Calculations on an In atom (neighbours O at 2.01, 2.10, 2.12 and 2.65 Å; nearest metal In at 3.09 Å; 2.46 Å from the defect) with the most spin in its sphere at an O vacancy holding one H (charge 0; as H on metal; the missing O was bonded to 4 In; nearest metals In at 2.4 Å, In at 2.5 Å, In at 2.5 Å, In at 2.5 Å and In at 2.6 Å) in a-In2O3 with LAK on r2SCAN geometries (remark: a learned potential made the glass; it may ionize in a larger cell; this form is never the stable one in HSE06) yield a Ns↑ − Ns↓ in the atom's PAW sphere of 0.114 electrons, a p spin population ρp inside the atom's PAW sphere of 0.086 electrons and an atomic d spin population ρd within the PAW radius of 0.001 electrons.

Calculations on the reaction SiH4* + Cl* → SiH3* + HCl* on Si-terminated NiSi2(111) precovered with 9.5 Cl per nm² (1.15 nm² cell) with harmonic transition-state theory on RPBE//rev-vdW-DF2 (remark: the surface itself rearranges; the barrier may be too high, as the path starts above the reactants' lowest state; the layer rearranges into a higher form than its reference, and a lower one may exist) yield a base-10 logarithm of the per-site forward rate constant in s⁻¹ at 200 °C and unit coverages of -29.0, a base-10 logarithm of the per-site forward rate constant in s⁻¹ at 300 °C and unit coverages of -22.2 and a base-10 logarithm of the per-site forward rate constant in s⁻¹ at 400 °C and unit coverages of -17.4.

Calculations on a C atom (bonded to H and 2 C, and to N of the surface) of intact adsorbed RuCp2 on clean GaN(10-10) (coverage 1.01 × 10¹⁴ cm⁻²) with r2SCAN+rVV10 (remark: partly dissociated, with a bond stretched by over 18%) yield a bonded C–H distance of 1.13 Å, a d(C–C) of 1.52 Å, an adsorbate–substrate bond distance d(C–N) of 1.48 Å and a height above the topmost non-hydrogen atom of the adsorbate-free surface of 1.4 Å.

With r2SCAN, we obtain for Mo-site Cu in trimolybdenum silicide in Pm-3n (chemical-potential range limited by precipitation of the pure elements or by vacancies forming spontaneously, without other compounds as competing phases) (remark: not checked against measurements) a solution energy of Cu under Mo-rich conditions, relative to bulk Cu of 1.97 eV and a solution energy of Cu under Si-rich conditions, relative to bulk Cu of 1.53 eV.

With RPBE//rev-vdW-DF2, we obtain for the reaction Co(Me-amd)2* → Co(CH3NC(CH3)NCH2)(Me-amd)* + H* on Co/Si-terminated CoSi(100) precovered with 2.6 Me-amd per nm² (1.56 nm² cell, Me-amd: N,N'-dimethylacetamidinate) (remark: the surface itself rearranges; the layer rearranges into a higher form than its reference, and a lower one may exist; the reactant is unbound in this method, so this means little) an activation energy (Ea) relative to the adsorbed reactant state of 0.12 eV.

Calculations on Cd-site Re in zinc-blende cadmium telluride (spin state with total moment 0 μB for defect charge +1 and 1 μB for defect charge 0, metastable form of the defect at charge 0) with HSE06 (remark: a lower electronic state was found) yield a charge-state transition level (0/1+) referenced to the VBM of 1.32 eV and a charge-state transition level (0/1+) under the CBM of 0.20 eV.

Calculations on a defect pair of Al-site La and Al-site Zn in alpha-alumina (ground-state structure at each charge state q) with r2SCAN (remark: the supercell may bias an open shell's anisotropy; not checked against measurements) yield a formation energy sensitivity to equibiaxial tensile strain in the (001) plane for the defect with charge 0, ∂E_form/∂ε of -695 meV/%, a rate of change of the formation energy with uniaxial-stress tensile strain along [100], q = 0, lowest value over orientations of -294 meV/% and a maximum ∂E_form/∂ε over orientations, uniaxial tension along [100] with lateral relaxation, charge state 0 of -211 meV/%.

With transition-state theory on r2SCAN+rVV10, we obtain for the reaction O-AlEt2* + O3 → O-AlEt(OOOEt)* (oxidant's insertion; following O-H* + AlEt3 → O-AlEt2* + C2H6; the grafted Al is bonded to one O and one OH of the surface) on α-cristobalite SiO2(101) with 4.9 single silanols per nm² (1.63 nm² cell) (remark: not checked against measurements; a barrierless path may exist; a lower path may exist; a spin crossing wasn't calculated; an electron probably moves on adsorption; its electronic state is in doubt; one determinant describes ozone poorly; the surface has already gained unpaired spins) a log10 of the rate coefficient in s⁻¹ for crossing the barrier out of the adsorbed state at 100 °C of 9.2, a log10 of the rate coefficient in s⁻¹ for crossing the barrier out of the adsorbed state at 200 °C of 9.8, a log10 of the rate coefficient in s⁻¹ for crossing the barrier out of the adsorbed state at 300 °C of 10.2 and a log10 of the rate coefficient in s⁻¹ for crossing the barrier out of the adsorbed state at 400 °C of 10.5.